First-principles data

With LDA, we obtain for 2L GaS (parallel, AbbA BccB → AbbA CaaC midpoint) (stacking read from the bottom up, capitals denote anions, perpendicular displacement field D/ε0, positive from bottom to top, ions clamped) (remark: not checked against measurements) an energy relative to AbbA BccB stacking at -2 V/nm of 13.54 meV per unit cell, an energy relative to AbbA BccB stacking at -1 V/nm of 13.43 meV per unit cell, an energy relative to AbbA BccB stacking at -0.4 V/nm of 13.35 meV per unit cell, an energy relative to AbbA BccB stacking at 0 V/nm of 13.30 meV per unit cell, an energy relative to AbbA BccB stacking at 0.4 V/nm of 13.24 meV per unit cell and an energy relative to AbbA BccB stacking at 1 V/nm of 13.15 meV per unit cell.